DFT results

When the recoil ejection of HfF2 from the surface of monoclinic HfO₂(001) after fluorination, with 7.6 bridging F per nm² (HfF₂ kicked as a unit along the outward surface normal, shared ligands included, bound by 4 Hf-O and 2 F-Hf bonds, Hf 1.13 Å below the topmost atom, 1.06 nm² supercell, T = 0 K) is calculated with r2SCAN meta-GGA (remark: on a coarse k-mesh that may miss the band edges), the calculated slab E_g before the momentum kick is 4.82 eV.